DFT results

GGA-PBE gives Ba2TiMoO6 (P4/mmm) a ΔH_f of -2.78 eV/atom.